## vacuum-separated Hf₀.₅Zr₀.₅O₂ (001) slab containing 6 cation planes and constructed from the non-centrosymmetric orthorhombic structure (space group Pca2_1), polar axis c, Hf and Zr in alternate planes, with 1 × (O replaced by N on the positive face and H⁺ added on the negative face) per 26 Å² cell
PBEsol on r2SCAN+rVV10 geometries results
remark: not checked against measurements; sensitive to the arrangement of H
vacuum level at the polarization's positive face minus that at its negative face: 1.46 eV